Calculated properties

| formula | symmetry | case | method | calculated smallest direct gap [eV] | observed |
|---|---|---|---|---|---|
| C1 S2 | P4_2/mnm | - | r²SCAN+D3(BJ) | 3.158 | - |
| InAlPAs | Pmm2 | - | r²SCAN+D3(BJ) | 1.601 | - |
| S2 W1 | P-6m2 | (0001) plane strained biaxially by +0.75% | LC-ωPBE | 6.168 | unstrained S2 W1 (P63/mmc): smallest direct gap = 2.0 eV (300 K, A exciton transition energy, exciton binding not added) |
| Be3 Pb3 S2 Se4 | Cm | under uniaxial strain of -0.75% in the [010] direction | PBEsol+D3(BJ) | 1.302 | - |